Calculated properties

- glassy InGaZnO4, O atom (of a hydroxyl; neighbours Zn at 2.03 Å (which has 4 O), Zn at 2.07 Å (5 O), In at 2.35 Å (6 O); H at 0.970 Å; 0.97 Å from the defect) at interstitial H (charge +1; as a hydroxyl; nearest metals In at 2.5 Å, Zn at 2.5 Å, Zn at 2.5 Å, Ga at 2.8 Å and Zn at 3.1 Å): r2SCAN with a full core hole (remark: such values missed their lab check; a learned potential made the glass) ΔE_onset (O K-edge XAS, relative to the same atom without the defect) 2.13 eV, change in oxygen K-edge X-ray absorption centroid energy from that of the same atom without the defect 0.80 eV
- amorphous ternary oxide containing indium and gallium in a mole ratio of 2 to 1, hydroxyl's O at interstitial H (charge +1): LAK with a full core hole on r2SCAN geometries (remark: such values missed their lab check; a learned potential made the glass; some sites include a lasting rearrangement of the glass) avg. O K-edge XAS ΔE_onset (33 sites, ref. same atom without defect) 1.87 eV, chemical shift of the O K absorption edge onset relative to the same atom with no defect (bottom of the range over 33 sites) 1.03 eV, ΔE_onset (O K-edge XAS, same atom with defect minus without, max over 33 sites) 2.54 eV, 1σ spread in the O K-edge onset shift across 33 sites 0.35 eV, average defect-induced shift in the absorption onset of the O K edge, same atom with and without the defect, for the 7 absorbing sites bonded to 2 In 1.53 eV, O K-edge onset shift relative to the same atom without the defect, averaged over the 4 sites bonded to 2 In and 1 Ga 2.04 eV
- amorphous In-Ga-Zn-O (In:Ga:Zn = 1:1:4), O atom (neighbours Zn at 1.95 Å (which has 4 O), In at 2.12 Å (4 O), In at 2.15 Å (4 O), Zn at 2.26 Å (4 O); 2.56 Å from the defect) at an O vacancy (charge 0; the missing O was bonded to 1 In, 1 Ga and 2 Zn; nearest metals Ga at 1.6 Å, Zn at 1.7 Å, In at 2.1 Å, Zn at 2.6 Å and Ga at 3.3 Å): r2SCAN with half a core hole (remark: such values missed their lab check; a learned potential made the glass) ΔE_onset (O K-edge XAS, relative to the same atom without the defect) -0.53 eV, change in oxygen K-edge X-ray absorption centroid energy from that of the same atom without the defect -0.22 eV
- amorphous In-Ga-Zn-O (In:Ga:Zn = 1:4:1), O atom (of a hydroxyl; neighbours Ga at 1.84 Å (which has 5 O), Zn at 1.93 Å (4 O); H at 0.993 Å; 0.99 Å from the defect) at interstitial H (charge +1; as a hydroxyl; nearest metals Zn at 2.5 Å, Ga at 2.5 Å, Ga at 2.6 Å, Zn at 2.6 Å and Ga at 2.7 Å): r2SCAN with half a core hole (remark: such values missed their lab check; a learned potential made the glass) ΔE_onset (O K-edge XAS, relative to the same atom without the defect) 1.87 eV, change in oxygen K-edge X-ray absorption centroid energy from that of the same atom without the defect 1.86 eV
- amorphous ternary oxide containing indium and zinc in a mole ratio of 1 to 2, O atom (of a hydroxyl; neighbours Zn at 1.99 Å (which has 4 O), Zn at 2.03 Å (4 O), Zn at 2.12 Å (6 O); H at 0.986 Å; 0.99 Å from the defect) at interstitial H (charge +1; as a hydroxyl; nearest metals Zn at 2.3 Å, Zn at 2.4 Å, In at 2.5 Å, Zn at 2.5 Å and Zn at 2.6 Å): r2SCAN with half a core hole (remark: such values missed their lab check; a learned potential made the glass) ΔE_onset (O K-edge XAS, relative to the same atom without the defect) 2.19 eV, change in oxygen K-edge X-ray absorption centroid energy from that of the same atom without the defect 1.58 eV
- amorphous Ga-Zn oxide (Ga:Zn = 1:1), O atom (neighbours Ga at 1.84 Å (which has 4 O), Ga at 1.85 Å (4 O), Zn at 1.93 Å (4 O); 3.76 Å from the defect) at an O vacancy (charge +2; the missing O was bonded to 2 Ga and 1 Zn; nearest metals Ga at 1.9 Å, Zn at 2.0 Å, Ga at 2.7 Å, Ga at 3.3 Å and Zn at 3.4 Å): r2SCAN with a full core hole (remark: such values missed their lab check; a learned potential made the glass) ΔE_onset (O K-edge XAS, relative to the same atom without the defect) -0.28 eV, change in oxygen K-edge X-ray absorption centroid energy from that of the same atom without the defect 0.43 eV
- amorphous ternary oxide containing indium and gallium in a mole ratio of 1 to 2, O atom (neighbours Ga at 1.85 Å (which has 4 O), Ga at 1.93 Å (5 O), Ga at 1.93 Å (5 O); 3.09 Å from the defect) at an O vacancy (charge 0; the missing O was bonded to 3 Ga; nearest metals Ga at 1.6 Å, Ga at 1.7 Å, Ga at 2.3 Å, Ga at 2.9 Å and Ga at 3.1 Å): r2SCAN with a full core hole (remark: such values missed their lab check; a learned potential made the glass) ΔE_onset (O K-edge XAS, relative to the same atom without the defect) -0.49 eV, change in oxygen K-edge X-ray absorption centroid energy from that of the same atom without the defect 0.16 eV
- amorphous ternary oxide containing gallium and zinc in a mole ratio of 1 to 2, O atom (neighbours Ga at 1.83 Å (which has 4 O), Ga at 1.95 Å (5 O), Zn at 2.14 Å (4 O), Zn at 2.37 Å (5 O); 2.97 Å from the defect) at an O vacancy (charge +2; the missing O was bonded to 2 Ga and 1 Zn; nearest metals Zn at 2.8 Å, Ga at 2.9 Å, Ga at 3.0 Å, Zn at 3.0 Å and Ga at 3.3 Å): r2SCAN with a full core hole (remark: such values missed their lab check; a learned potential made the glass; includes a lasting rearrangement of the glass) ΔE_onset (O K-edge XAS, relative to the same atom without the defect) 0.28 eV, change in oxygen K-edge X-ray absorption centroid energy from that of the same atom without the defect -0.16 eV